Calculated properties

r2SCAN+rVV10 predicts that MoCl5 adsorbed on bare Pd(111) (coverage 0.95 per nm², intact) (remark: this method missed its lab check) has an energy of adsorption, negative when adsorption is favorable of -4.01 eV. r2SCAN+rVV10 gives NH₂* on clean W₂N(001) (tetragonal, β-Mo₂N prototype) (molecular adsorption, coverage 0.68 nm⁻²) (remark: this method missed its lab check; the surface is metastable, as it has a lower form) an energy of adsorption, negative when adsorption is favorable of -3.88 eV. r2SCAN+rVV10//rev-vdW-DF2 gives Al(CH₃)₃ adsorbed on Ta-precovered (17.9 nm⁻²) Al-terminated Al₃Ta(110) (in-plane cell area 1.4 nm²) (remark: the same calculation in rev-vdW-DF2 missed its lab check on clean surfaces; an adsorbed state may be short-lived; it may split as it lands) an Ead (negative = bound) of -3.72 eV. r2SCAN+rVV10//rev-vdW-DF2 predicts that MoO2Br2 adsorbed on Mo(110) precovered with 10.7 CO per nm² (1.12 nm² cell) (remark: the same calculation in rev-vdW-DF2 missed its lab check on clean surfaces; it may split as it lands) has an Ead (negative = bound) of -2.26 eV and a change in E_ads with respect to the pristine surface (positive = less strongly bound) of 3.78 eV.